First-principles data

Crystal  Method  Interface energy [J/m²]
NiSi2 on GaP(001)  r2SCAN meta-GGA  0.37
ScIr2 on a Ge(111) substrate  r2SCAN meta-GGA  0.24
YAg on a GaN(0001) substrate  r2SCAN meta-GGA  0.07
AgZn on a SiGe(110) substrate  r2SCAN meta-GGA  0.83
Ni3Sn4 on an AlN(0001) substrate  r2SCAN meta-GGA  2.05
Sc3Si5 on an AlSb(001) substrate  r2SCAN meta-GGA  0.45
Ag3In on a 3C-SiC(110) substrate  r2SCAN meta-GGA  2.20
Y2Au on Ge(001)  r2SCAN meta-GGA  -1.36